DFT results

Ti$_{8}$VCo [P4/m] by r2SCAN → crystal density 5.07 g cm⁻³, energy relative to the most stable decomposition products 45 meV atom⁻¹, E$_{coh}$ per atom 4.73 eV per atom, D(E$_{F}$) 1.16 per eV per atom
KSrNbMoO$_{6}$ [Fddd] by r2SCAN → crystal density 5.39 g cm⁻³, energy relative to the most stable decomposition products 10 meV atom⁻¹, E$_{coh}$ per atom 5.90 eV per atom, D(E$_{F}$) 0.14 per eV per atom
SrY$_{2}$Te$_{4}$ [C2/m] by r2SCAN+rVV10 → crystal density 5.05 g cm⁻³, energy relative to the most stable decomposition products 9 meV atom⁻¹, E$_{coh}$ per atom 4.73 eV per atom
SnVO$_{3}$F [C2/c] by r2SCAN+rVV10 → crystal density 5.50 g cm⁻³, energy relative to the most stable decomposition products 84 meV atom⁻¹, E$_{coh}$ per atom 5.37 eV per atom
GdHBr [R$\bar{3}$m] by r2SCAN+rVV10 → crystal density 6.31 g cm⁻³, energy relative to the most stable decomposition products -48 meV atom⁻¹, E$_{coh}$ per atom 4.12 eV per atom, D(E$_{F}$) 0.11 per eV per atom
Li$_{4}$O$_{3}$ [R$\bar{3}$m] by r2SCAN → crystal density 1.82 g cm⁻³, energy relative to the most stable decomposition products 189 meV atom⁻¹, E$_{coh}$ per atom 3.65 eV per atom
Na$_{2}$Ca$_{2}$Nb$_{6}$W$_{3}$Te$_{3}$O$_{36}$ [P$\bar{3}$m1] by r2SCAN → crystal density 5.23 g cm⁻³, energy relative to the most stable decomposition products 99 meV atom⁻¹, E$_{coh}$ per atom 5.70 eV per atom
Ca$_{3}$O$_{2}$ [Cmcm] by r2SCAN → crystal density 2.55 g cm⁻³, energy relative to the most stable decomposition products 46 meV atom⁻¹, E$_{coh}$ per atom 4.92 eV per atom, D(E$_{F}$) 0.20 per eV per atom
CoAlO3 [P21/c], no spin by r2SCAN+U → crystal density 5.10 g cm⁻³
K$_{3}$CrMn$_{2}$P$_{3}$ [Cmme] by r2SCAN → crystal density 3.01 g cm⁻³, energy relative to the most stable decomposition products 19 meV atom⁻¹, E$_{coh}$ per atom 3.12 eV per atom
BiCuSe$_{2}$ [Pnma] by r2SCAN+rVV10 → crystal density 7.28 g cm⁻³, E$_{coh}$ per atom 3.33 eV per atom
TiMnFeAl [F$\bar{4}$3m] by r2SCAN → crystal density 5.60 g cm⁻³, energy relative to the most stable decomposition products 5 meV atom⁻¹, E$_{coh}$ per atom 4.35 eV per atom, D(E$_{F}$) 0.43 per eV per atom
ZrMnP$_{2}$S [Pmmn] by r2SCAN+rVV10 → crystal density 4.56 g cm⁻³, energy relative to the most stable decomposition products 104 meV atom⁻¹, E$_{coh}$ per atom 4.96 eV per atom, D(E$_{F}$) 0.08 per eV per atom
Co$_{3}$NiSn$_{2}$ [P4/mmm] by r2SCAN → crystal density 9.50 g cm⁻³, energy relative to the most stable decomposition products 335 meV atom⁻¹, E$_{coh}$ per atom 3.96 eV per atom, D(E$_{F}$) 0.43 per eV per atom
Mn$_{2}$GeTaSe$_{6}$ [Pnma] by r2SCAN+rVV10 → crystal density 6.16 g cm⁻³, energy relative to the most stable decomposition products 58 meV atom⁻¹, E$_{coh}$ per atom 4.24 eV per atom, D(E$_{F}$) 0.10 per eV per atom
FeSiO$_{4}$ [Cmcm] by r2SCAN+U → crystal density 3.91 g cm⁻³, energy relative to the most stable decomposition products 249 meV atom⁻¹, D(E$_{F}$) 0.09 per eV per atom